First-principles data

Crystal & Functional & Remark & Electron Schottky barrier [eV] & Hole Schottky barrier [eV] \\
\hline
F$\bar{4}$3m SiC(110) contacted by P$\bar{3}$1c Ti$_6$O(10$\bar{1}$1) & r2SCAN+rVV10 with HSE06 band edges & this method failed a lab check: a barrier's change between two metals on one substrate & 0.20 & 2.03 \\